| Compound | Symmetry | Functional | Remark | Highest magnetic moment on any atom [Bohr magnetons] | Saturation magnetisation μ_0M_s [T] | Lowest energy among non-FM spin configurations, referenced to FM [meV per magnetic atom] |
|---|---|---|---|---|---|---|
| CsLa2RuTe2 | P-3m1 | r2SCAN meta-GGA | the magnetic order is undecided | 0.79 | 0.05 | 0.0 |
| rhombohedral CoMn3Mo2N6 | R3m, no. 160 | r2SCAN meta-GGA | - | 3.85 | 0.00 | -176 |